P4/nmm ZrSiS(001) on C2/c Rb2PaF7(20-1) was studied in r2SCAN+rVV10 (remark: this method failed a lab check: work of separation), where its work of separation equals 0.41 J/m². Pnma ScAlO3(110) on P63/mmc BN(0001) was studied in r2SCAN+rVV10, where its work of separation equals 0.43 J/m², its shortest distance across equals 2.54 Å and its interface dipole equals 0.55 eV. Within r2SCAN+rVV10, Cm InGa3N4(010) [wurtzite (11-20)] on Cmce P(010) is found to have a work of separation of 0.60 J/m², a shortest distance across of 1.72 Å and an interface dipole of -0.13 eV. hexagonal WC(101̄1)/rhombohedral GeSb₂Te₄(0001) was studied in r2SCAN+rVV10 (remark: this method failed a lab check: work of separation), where its work of separation equals 1.40 J/m². Within r2SCAN+rVV10, I4/mcm BaTe2(112) on R-3m B(11-20) is found to have a work of separation of 1.50 J/m², a shortest distance across of 2.22 Å and an interface dipole of -0.66 eV. Within r2SCAN+rVV10, orthorhombic antiperovskite Ba₃GeO(010)/tetragonal Tb₂O₂Te(102) is found to have a work of separation of 1.15 J/m², a shortest distance across of 2.12 Å and an interface dipole of -0.54 eV. Within r2SCAN+rVV10, C2/m As2Te3(100) on Ima2 Ca2Al2O5(110) is found to have a work of separation of 0.31 J/m², a shortest distance across of 2.71 Å and an interface dipole of 0.10 eV. trigonal Ti₃O(101̄0)/rock-salt TbN(100) was studied in r2SCAN+rVV10 (remark: this method failed a lab check: work of separation), where its work of separation equals 3.71 J/m².